PBEsol run on Pb2CsF5 in I4/mmm, neutral F vacancy (2-fold site), calculated in a cell of 32 atoms (remark: doubtful: the result may have an error that comes from the set-up or the analysis) finished: maximum local spin moment = 0.077 μB
LDA run on CrAgP2S6 in P2/c, nanosheet, 1 ML (remark: not the ground state) finished: maximum local spin moment = 3.194 μB
HSE06+D3(BJ) run on WVS4 in P-3m1 finished: maximum local spin moment = 1.151 μB
r2SCAN run on SnMnTl2Te4 in I-42m (remark: not the ground state) finished: maximum local spin moment = 4.532 μB
HSE06 run on paramontroseite VO2 in Pnma finished: maximum local spin moment = 0.883 μB
MGGAC run on NiYb2BaO5, thin (100)-oriented layer, around 7 angstroms thick, outermost nickel swapped out for platinum (remark: 4f moments left out) finished: maximum local spin moment = 1.600 μB
MS0 run on Al4InP2As3 in I-4m2, In-site Cd, site fraction 1/5 finished: maximum local spin moment = 0.063 μB
r2SCAN run on 4H-SiC, Si-site Re (site 1 of 2), site fraction 1/16 (remark: doubtful) finished: maximum local spin moment = 0.533 μB